Cu2AgPt in P4/mmm, tetragonal by PBEsol => minimum optical phonon frequency ω_min at the Γ point (imaginary modes negative) 96.85 1/cm
Tl3OAt in P63/mmc, hexagonal by PET-MAD-S 1.6 (machine-learned potential) => minimum optical phonon frequency ω_min at the Γ point (imaginary modes negative) 22.64 1/cm
Al2Cu3Co2 in R3m, rhombohedral by EAM (force field) => minimum optical phonon frequency ω_min at the Γ point (imaginary modes negative) 37.53 1/cm
Ru2CaO6 in P-31m, trigonal by PBEsol => minimum optical phonon frequency ω_min at the Γ point (imaginary modes negative) 146.3 1/cm